Computed values

Mn6ZnSnC2 [No. 123]
functional: SCAN
remark: doubtful: it includes the strain energy of another functional's geometry
formation energy from the elements: 0.07 eV atom⁻¹

MgZnI4 [No. 10]
functional: PBEsol+D3
formation energy from the elements: -1.21 eV atom⁻¹